{"compound": "Mg4TaNbN6", "space_group": "C2", "method": "r2SCAN", "directionally averaged hole effective mass (harmonic mean) [m0]": 0.639, "highest phonon frequency at q = 0 for the cell used in the calculation [1/cm]": 807.4, "formation energy referenced to the C2/c phases of Mg₂TaN₃ and Mg₂NbN₃ [meV atom⁻¹]": 0.159}